Simulation summary

ordered YSc<sub>0.5</sub>Al<sub>0.5</sub>N<sub>2</sub> (R3m), R3m ordering, 10% unlike pairs by LAK (remark: doubtful: it includes the strain energy of another functional's geometry) => energy measured from that of the R3m ordering with an unlike-pair fraction of 20% 14.86 meV per atom